Calculated properties

LDA gives Mo4WAl [C2/m] (-1% biaxial strain in the (001) plane) an average DOS within approximately ±0.2 eV of the Fermi level of 0.562 states/eV per atom.

HSE06 gives MoPt2 [#71] (at 4 gigapascals) an average DOS within approximately ±0.2 eV of the Fermi level of 0.477 states/eV per atom and an average Fermi velocity of 6.600 10⁵ m/s.

rev-vdW-DF2 predicts that an ultrathin sheet of HfSnTeS3 has an average DOS within approximately ±0.2 eV of the Fermi level of 0.176 states/eV per atom.

WC gives L12 Pt3Ag [#221] (+1.5% [111] uniaxial strain) an average DOS within approximately ±0.2 eV of the Fermi level of 0.951 states/eV per atom and an average Fermi velocity of 4.107 10⁵ m/s.

OFR2 gives Sc2Pt6B [#225] an average DOS within approximately ±0.2 eV of the Fermi level of 0.687 states/eV per atom.

PBEsol predicts that Ta2Nb5 [I4/mmm] (-2% biaxial strain in the (001) plane) has an average DOS within approximately ±0.2 eV of the Fermi level of 1.417 states/eV per atom, a strain energy per atom of 12.04 meV/atom and a ⟨σ∥⟩ (tension positive) of -5.430 GPa.

HSE06 gives orthorhombic Ti3Sn ((001) biaxial strain, ε = -1.5%) an average DOS within approximately ±0.2 eV of the Fermi level of 0.615 states/eV per atom, a strain energy per atom of 6.921 meV/atom and a ⟨σ∥⟩ (tension positive) of -4.323 GPa.

LDA gives YSi2 [P6/mmm] (+3.38% shear strain between [1-100] and [11-20]) an average DOS within approximately ±0.2 eV of the Fermi level of 0.577 states/eV per atom and an average Fermi velocity of 6.748 10⁵ m/s.

TASK predicts that ε-TiO has an average DOS within approximately ±0.2 eV of the Fermi level of 0.095 states/eV per atom.

HISS predicts that MoCo4Al5 [P4/mmm] (remark: doubtful: the cells may be in different spin or electronic states, so their differences needn't come from the stated change) has an average DOS within approximately ±0.2 eV of the Fermi level of 0.234 states/eV per atom.

AM05 gives MoRu2 [#12] (+3% [100] uniaxial strain, lateral dimensions fixed) an average DOS within approximately ±0.2 eV of the Fermi level of 0.854 states/eV per atom, a strain energy per atom of 20.33 meV/atom and a uniaxial stress (tension positive) of 14.76 GPa.

OFR2 gives PdIn5 [#123] (-1.5% [110] uniaxial strain) an average DOS within approximately ±0.2 eV of the Fermi level of 0.386 states/eV per atom.

HSE06 predicts that IrCo2NiGa4 [#166] has an average DOS within approximately ±0.2 eV of the Fermi level of 0.241 states/eV per atom, a spin polarization ratio near the Fermi energy of 3.18 % and a maximum site-projected spin moment of 1.621 μ_B.

r2SCAN predicts that CoPt3Ni2Si3 [Imm2] (+1.5% uniaxial strain along [001]) has an average DOS within approximately ±0.2 eV of the Fermi level of 0.645 states/eV per atom, a strain energy per atom of 1.608 meV/atom and a uniaxial stress (tension positive) of 2.375 GPa.

BLYP gives LiZrCu4 [#216] an average DOS within approximately ±0.2 eV of the Fermi level of 0.601 states/eV per atom.

LDA predicts that Pt2Al3 [#164] (+2.4% [0001] uniaxial strain) has an average DOS within approximately ±0.2 eV of the Fermi level of 0.167 states/eV per atom, a strain energy per atom of 7.003 meV/atom and a uniaxial stress (tension positive) of 5.843 GPa.

r2SCAN gives Ge2SnTe4 [#12] ((001) biaxial strain, ε∥ = -2.4%, ε⊥ = 0) an average DOS within approximately ±0.2 eV of the Fermi level of 0.352 states/eV per atom and a ⟨σ∥⟩ (tension positive) of -2.382 GPa.

r2SCAN predicts that Sr2Ni3Sb4 [#115] has an average DOS within approximately ±0.2 eV of the Fermi level of 0.472 states/eV per atom.

WC predicts that Ru5Au [#123] has an average DOS within approximately ±0.2 eV of the Fermi level of 1.111 states/eV per atom.

SG4 gives Ni5AgSe [#123] an average DOS within approximately ±0.2 eV of the Fermi level of 0.935 states/eV per atom.

PBEsol predicts that Nb3Pt5 [P4/mmm] has an average DOS within approximately ±0.2 eV of the Fermi level of 0.638 states/eV per atom, a Hill-averaged shear modulus GH of 114.9 GPa, a modulus of elasticity (Hill average) of 299.6 GPa, an elastic tensor component C11 of 441.6 GPa, an elastic tensor component C12 of 113.9 GPa and an elastic tensor component C13 of 193.0 GPa.

HSE06 predicts that Mn3Pt2Fe3 [#166] (at 4.5 gigapascals) (remark: not the ground state; doubtful: the run may have ended in a false, metastable or unconverged electronic or spin state) has an average DOS within approximately ±0.2 eV of the Fermi level of 0.202 states/eV per atom, a spin polarization ratio near the Fermi energy of 31.22 % and a maximum site-projected spin moment of 3.888 μ_B.

r2SCAN gives Pt5Cu [Amm2] an average DOS within approximately ±0.2 eV of the Fermi level of 1.473 states/eV per atom and a relative energy vs. the Cmmm polymorph of 87.99 meV/atom.

LDA gives Sr2MoO4 [#139] (cell parameters taken from Sr2VO4) an average DOS within approximately ±0.2 eV of the Fermi level of 0.301 states/eV per atom.

OFR2 gives LaCoPtSi2 [#129] (nonmagnetic calculation) an average DOS within approximately ±0.2 eV of the Fermi level of 0.668 states/eV per atom.

MS-B86bl predicts that Pt3Ni [P4/mmm] (+1.6% uniaxial strain along [001]) has an average DOS within approximately ±0.2 eV of the Fermi level of 0.947 states/eV per atom, an average Fermi velocity of 4.418 10⁵ m/s, a spin polarization ratio near the Fermi energy of -9.75 %, a maximum site-projected spin moment of 1.042 μ_B, a strain energy per atom of 2.218 meV/atom and a uniaxial stress (tension positive) of 3.315 GPa.

PBEsol gives CdMoF6 [#148] (cell parameters taken from MgMoF6) an average DOS within approximately ±0.2 eV of the Fermi level of 0.939 states/eV per atom, a spin polarization ratio near the Fermi energy of 100 % and a maximum site-projected spin moment of 1.228 μ_B.

rMGGAC predicts that Mg5Pd4Ni [#123] (remark: doubtful) has an average DOS within approximately ±0.2 eV of the Fermi level of 0.334 states/eV per atom.

PBEsol gives ordered Sr0.2Ca0.8Ag [#123] ((001) biaxial strain, ε = +1%) an average DOS within approximately ±0.2 eV of the Fermi level of 0.688 states/eV per atom, a strain energy per atom of 1.221 meV/atom and a ⟨σ∥⟩ (tension positive) of 0.779 GPa.

vdW-DF2 gives Mn3Ir [I4/mmm] an average DOS within approximately ±0.2 eV of the Fermi level of 1.405 states/eV per atom, a spin polarization ratio near the Fermi energy of 8.91 % and a maximum site-projected spin moment of 0.539 μ_B. In the lab, Mn3Ir (phase not stated) shows an ordered moment of 2.6 μB (for Mn).

MS-PBEl gives TiCo2IrSi5 [#156] ((0001) biaxial strain, ε = +0.5%) an average DOS within approximately ±0.2 eV of the Fermi level of 0.493 states/eV per atom, a strain energy per atom of 0.556 meV/atom and a ⟨σ∥⟩ (tension positive) of 1.238 GPa.

r2SCAN predicts that Cu2HgSnS3Te [#8] (shear strain of +1.8% between the [001] and [010] directions) (remark: doubtful: the average over energy may be far from the value at the Fermi level itself, and can even change the other way) has an average DOS within approximately ±0.2 eV of the Fermi level of 0.035 states/eV per atom.